Simulation summary

Task: estimate the DFT-PBEsol result for Sn3N4 (I-43d) (at 20 GPa).
Answer: ΔH relative to P63/m -314.8 meV per atom

Q: What does DFT (LDA) give for Si3N4 (P63/m) (at 15 GPa, started as P63)?
A: The ΔH relative to P63/m is 0.000 meV per atom.

Q: What does BLYP give for Sn<sub>3</sub>Sb<sub>4</sub> (Fd-3m) (at a pressure of 3 GPa) (remark: doubtful: it includes the strain energy of another functional's geometry)?
A: The ΔH relative to P63/m is -53.32 meV per atom.